Simulation summary

formula & symmetry & system & functional & remark & result \\
\hline
BiCdInBr$_{4}$Cl$_{2}$ & C2, #5 & - & HSE06 hybrid DFT & - & largest normal-mode wavenumber at the simulation cell's Brillouin-zone center 198.9 cm-1; alloy formation enthalpy from the P312 parent compounds InCdBiCl$_{6}$ and InCdBiBr$_{6}$ 1.184 meV/atom \\
SnAs$_{2}$O$_{6}$F$_{2}$ & P$\bar{3}$m1, #164 & - & optB86b-vdW & doubtful & directional harmonic mean hole mass ⟨1/m$_{h}$*⟩⁻¹ 1.964 m_e \\
Zr$_{2}$Mg$_{3}$ & R$\bar{3}$m, #166 & - & OFR2 & - & volume 22.7 Å^3/atom \\
MgLiNaS$_{2}$ & I$\bar{4}$m2, #119 & - & PET-OMAD-S (machine-learned potential) & - & volume 20.1 Å^3/atom \\
AlNbZrC & P$\bar{6}$m2, #187 & - & HSE06 hybrid DFT & - & volume 15.6 Å^3/atom \\
BiKO$_{2}$ & C2/c, #15 & +3% biaxial (010) strain at constant perpendicular cell length & r2SCAN meta-GGA & - & total energy per atom referenced to zero strain 11.65 meV/atom; average of the two in-plane principal stresses (tension taken as positive) 3.029 GPa \\
Mg4CuAg2 & R-3m & - & LDA (VWN) & - & density of states N(E) averaged over approximately E$_{F}$ ± 0.2 eV 0.325 states/eV per atom \\
Pd$_{3}$Mn & R$\bar{3}$m, #166 & - & rVV10 & - & magnetic moment 1.14 Bohr magnetons per atom \\
IrLiS$_{2}$ & R$\bar{3}$m, #166 & - & DFT-LDA & - & ΔE$_{f}$ -0.82 eV per atom \\
tetragonal YLuV$_{2}$Se$_{8}$ & I-4 & +1.5% isotropic strain within the (001) plane & BLYP & - & volume 27.0 Å^3/atom \\
GaNiFeMn & F$\bar{4}$3m, #216 & P = 2.5 GPa & HSE06 hybrid DFT & doubtful: the run may have ended in a false, metastable or unconverged electronic or spin state & min. optical phonon freq. at Γ (imag. as negative) -139.4 cm-1 \\
PdTa$_{3}$ & Cmmm, #65 & - & EAM (force field) & doubtful: it relaxed to a cell whose proportions differ from the given one's by over 8%; without LO-TO splitting & highest Γ-point phonon frequency 171 cm-1 \\
TeO$_{2}$ & C2, #5 & biaxially strained by +3% in the (100) plane & r2SCAN meta-GGA & - & total energy per atom referenced to zero strain 5.044 meV/atom; average of the two in-plane principal stresses (tension taken as positive) 1.667 GPa \\
Au2SiSe3 & Cmc21 & - & HSE06+D3 & - & volumetric mass density 6.950 g cm⁻³; ⟨d$_{NN}$⟩ 2.329 angstrom; a-axis lattice constant 12.54 angstrom; lattice parameter b 8.155 angstrom; unit cell dimension c 6.158 angstrom; average distance from the Se site to the atoms in its nearest-neighbour shell 2.363 angstrom \\
AlW$_{2}$C & P6$_{3}$/mmc, #194 & - & HSE06 hybrid DFT & - & density of states N(E) averaged over approximately E$_{F}$ ± 0.2 eV 0.408 states/eV per atom \\
Hf$_{2}$S & P6$_{3}$/mmc, #194 & - & r2SCAN meta-GGA & without LO-TO splitting & highest Γ-point phonon frequency 320 cm-1 \\